First-principles data

When an atomically thin sheet of Sn2Ge2Te3Se is calculated with r2SCAN meta-GGA (remark: doubtful: it includes the strain energy of another functional's geometry), the energy of mixing from SnGeSe2 and SnGeTe2 as such sheets is 13.86 meV/atom.
We ran r2SCAN meta-GGA on an atomically thin sheet of Sn2Ge2TeSe3 (remark: doubtful: it includes the strain energy of another functional's geometry) and found that its energy of mixing from SnGeSe2 and SnGeTe2 as such sheets is 25.26 meV/atom.